Computed values

Formula	Case	Method	Remark	Result
Ir2Si-terminated MnP-type IrSi(101) / 7.3 O atoms per nm² / Ir2Si-terminated MnP-type IrSi(101) junction	aligned leads with parallel close-packed rows, layers given bottom to top	PBEsol+SOC + Landauer transport	the same calculation in r2SCAN missed its lab check on sharp joins of pure metals; an idealized interface; may not be converged; a lower structure may exist	specific resistance (resistance × area) 10.8 fΩ m²; average electron reflection coefficient 72.8 %; Landauer conductance per unit area 0.06739 ×10¹⁵ S/m²
symmetric Σ13(510) grain boundary in FCC Ag with tilt axis [001]	-	r²SCAN + Landauer transport	this method missed its lab check	specific resistance (resistance × area) 0.122 fΩ m²; average electron reflection coefficient 9.54 %; Landauer conductance per unit area 0.7852 ×10¹⁵ S/m²
Σ5 (670)/(9-20)[001] asymmetric tilt grain boundary in fcc Rh	-	PBEsol + Landauer transport	the same calculation in r2SCAN missed its lab check	specific resistance (resistance × area) 0.456 fΩ m²; average electron reflection coefficient, incident from the (670) grain 51.0 %; average electron reflection coefficient, incident from the (9-20) grain 52.0 %; Landauer conductance per unit area 1.129 ×10¹⁵ S/m²
about 10 Å of melt-quenched Ta2N sandwiched between fcc Rh(111) contacts	minimum energy among 3 small samples, stack listed from the bottom, parallel close-packed rows, electrodes aligned with each other	r²SCAN + Landauer transport	this method missed its lab check on sharp joins of pure metals; a learned potential made the glass; the film has at least partly crystallized; it has moments that may be an artifact	specific resistance (resistance × area) 2.99 fΩ m²; average electron reflection coefficient 86.9 %; Landauer conductance per unit area 0.2904 ×10¹⁵ S/m²
the Σ7 (41-50)[0001] symmetric tilt grain boundary in hcp Hf	-	PBEsol+SOC + Landauer transport	the same calculation in r2SCAN missed its lab check; may include another fault beside the boundary; a lower structure may exist; may depend on the cell's size; the boundary is a wide layer	specific resistance (resistance × area) 3.04 fΩ m²; average electron reflection coefficient 60.5 %; Landauer conductance per unit area 0.1986 ×10¹⁵ S/m²
(40-41) twin boundary in WC-type WC	-	PBEsol+SOC + Landauer transport	the same calculation in r2SCAN missed its lab check on pure metals' clean boundaries; a lower structure may exist	specific resistance (resistance × area) 9.17 fΩ m²; average electron reflection coefficient 71.5 %; Landauer conductance per unit area 0.07801 ×10¹⁵ S/m²
Σ13 (001) twist grain boundary in fcc Ir	-	r²SCAN + Landauer transport	this method missed its lab check	specific resistance (resistance × area) 0.620 fΩ m²; average electron reflection coefficient 55.7 %; Landauer conductance per unit area 0.8981 ×10¹⁵ S/m²
Σ13 (510)[001] symmetric tilt grain boundary in C11b WSi2	-	PBEsol+SOC + Landauer transport	the same calculation in r2SCAN missed its lab check on pure metals' clean boundaries; sensitive to the cell, as the crystal has few channels	specific resistance (resistance × area) 8.46 fΩ m²; average electron reflection coefficient 52.7 %; Landauer conductance per unit area 0.06223 ×10¹⁵ S/m²
the Σ7 (0001) twist grain boundary in hcp Ti	-	r²SCAN + Landauer transport	this method missed its lab check; may not be converged	specific resistance (resistance × area) 1.92 fΩ m²; average electron reflection coefficient 56.8 %; Landauer conductance per unit area 0.2955 ×10¹⁵ S/m²
Mo2N (fcc metal with ordered N in half of its octahedral holes)(001) / fcc Rh(111) junction	stack given from the bottom upwards, 5:15 matched surface cells, coherency strain up to 1.9%, azimuthal misorientation 4° between successive crystals' close-packed rows	LAK + Landauer transport	the same calculation in r2SCAN missed its lab check on sharp joins of pure metals; an idealized interface; may not be converged	specific resistance (resistance × area) 1.86 fΩ m²; ⟨R⟩ for electrons incident from the bottom Mo2N 54.2 %; mean electron reflectivity seen from the upper Rh 83.6 %; Landauer conductance per unit area 0.3701 ×10¹⁵ S/m²